* diffusion of the Ni self-interstitial along the Σ3 (111)[1-10] symmetric tilt grain boundary in fluorite NiSi2: PBEsol (remark: not checked against measurements) segregation energy from the same defect in bulk NiSi2 (negative if bound) -1.43 eV